Calculated properties

low-density amorphous InGaZnO4 (5.53 g/cm³), H atom (of a hydroxyl; nearest O at 1.033 and 1.51 Å; its O has Ga at 1.86 Å (which has 4 O), Ga at 1.90 Å (4 O)) at interstitial H (charge +1; as a hydroxyl; nearest metals Ga at 2.3 Å, Ga at 2.3 Å, Zn at 2.5 Å, In at 2.9 Å and In at 3.0 Å)
functional: LAK on r2SCAN geometries
remark: such values missed their lab check, which had only other elements; a learned potential made the glass; includes a lasting rearrangement of the glass
quadrupole coupling C_Q of ²H: 0.121 MHz
field-gradient asymmetry η: 0.30

a-In-Zn-O (cation ratio In:Zn = 1:3), H atom (neighbours Zn at 1.63 Å (which has 4 O), Zn at 1.80 Å (3 O), Zn at 1.83 Å (4 O); nearest O at 2.44 and 2.47 Å) at interstitial H (charge -1; as H on metal; nearest metals Zn at 1.6 Å, Zn at 1.8 Å, Zn at 1.8 Å, Zn at 2.5 Å and Zn at 3.3 Å)
functional: HSE06 on r2SCAN geometries
remark: such values missed their lab check, which had only other elements; a learned potential made the glass; usually not the lowest form at this charge
quadrupole coupling C_Q of ²H: -0.050 MHz
field-gradient asymmetry η: 0.35

a-In-Zn-O (cation ratio In:Zn = 1:2), H atom (neighbours Zn at 1.71 Å (which has 5 O), Zn at 1.72 Å (4 O); nearest O at 2.49 and 2.55 Å) at an O vacancy holding two H (charge 0; as two H on metals; the missing O was bonded to 2 In and 2 Zn; nearest metals Zn at 1.9 Å, In at 2.1 Å, In at 2.2 Å, Zn at 3.0 Å and Zn at 3.3 Å)
functional: DFT (r2SCAN)
remark: such values missed their lab check, which had only other elements; a learned potential made the glass; the sign means little, as η is near 1
quadrupole coupling C_Q of ²H: 0.035 MHz
field-gradient asymmetry η: 0.98

amorphous In-Ga-Zn-O (In:Ga:Zn = 2:1:2), H atom (of a hydroxyl; nearest O at 1.017 and 1.58 Å; its O has Ga at 1.93 Å (which has 5 O), Zn at 2.12 Å (5 O), In at 2.27 Å (5 O)) at an O vacancy holding two H (charge +2; as one H on metal and a hydroxyl; the missing O was bonded to 2 In, 1 Ga and 1 Zn; nearest metals Zn at 1.9 Å, In at 2.2 Å, Ga at 2.4 Å, In at 2.6 Å and Zn at 3.2 Å)
functional: LAK on r2SCAN geometries
remark: such values missed their lab check, which had only other elements; a learned potential made the glass
quadrupole coupling C_Q of ²H: 0.149 MHz
field-gradient asymmetry η: 0.02

a-Ga-Zn-O (cation ratio Ga:Zn = 1:1), H atom (of a hydroxyl; nearest O at 0.973 and 1.93 Å; its O has Zn at 1.97 Å (which has 4 O), Zn at 1.98 Å (4 O), Zn at 2.26 Å (4 O)) at interstitial H (charge -1; as a hydroxyl; nearest metals Zn at 2.5 Å, Ga at 2.6 Å, Zn at 2.6 Å, Zn at 2.6 Å and Zn at 2.6 Å)
functional: HSE06 on r2SCAN geometries
remark: such values missed their lab check, which had only other elements; a learned potential made the glass; it may ionize in a larger cell; metals trap two of the electrons, and in HSE06 such forms are almost never as stable as charge +1; includes a lasting rearrangement of the glass
quadrupole coupling C_Q of ²H: 0.268 MHz
field-gradient asymmetry η: 0.02

amorphous In-Ga-Zn oxide (In:Ga:Zn = 3:1:2), H atom (of a hydroxyl; nearest O at 0.975 and 2.16 Å; its O has Zn at 1.94 Å (which has 4 O), Zn at 2.11 Å (4 O), In at 2.30 Å (6 O)) at interstitial H (charge +1; as a hydroxyl; nearest metals Zn at 2.3 Å, Zn at 2.5 Å, Zn at 2.5 Å, In at 2.6 Å and In at 2.7 Å)
functional: DFT (r2SCAN)
remark: such values missed their lab check, which had only other elements; a learned potential made the glass
quadrupole coupling C_Q of ²H: 0.265 MHz
field-gradient asymmetry η: 0.01

amorphous In-Ga-Zn oxide (In:Ga:Zn = 2:2:1), H atom (of a hydroxyl; nearest O at 0.981 and 2.03 Å; its O has Zn at 2.01 Å (which has 4 O), In at 2.14 Å (6 O), In at 2.54 Å (6 O)) at interstitial H (charge -1; as a hydroxyl; nearest metals Zn at 2.5 Å, In at 2.7 Å, Zn at 2.7 Å, In at 3.0 Å and Ga at 3.1 Å)
functional: LAK on r2SCAN geometries
remark: such values missed their lab check, which had only other elements; a learned potential made the glass; metals trap two of the electrons, and in HSE06 such forms are almost never as stable as charge +1
quadrupole coupling C_Q of ²H: 0.248 MHz
field-gradient asymmetry η: 0.04

amorphous In-Zn oxide (In:Zn = 2:1), H atom (of a hydroxyl; nearest O at 0.974 and 2.18 Å; its O has In at 2.22 Å (which has 6 O), In at 2.24 Å (6 O), In at 2.65 Å (6 O)) at interstitial H (charge -1; as a hydroxyl; nearest metals Zn at 2.6 Å, In at 2.7 Å, In at 2.8 Å, Zn at 2.9 Å and In at 3.1 Å)
functional: HSE06 on r2SCAN geometries
remark: such values missed their lab check, which had only other elements; a learned potential made the glass; it may ionize in a larger cell; metals trap two of the electrons, and in HSE06 such forms are almost never as stable as charge +1
quadrupole coupling C_Q of ²H: 0.272 MHz
field-gradient asymmetry η: 0.02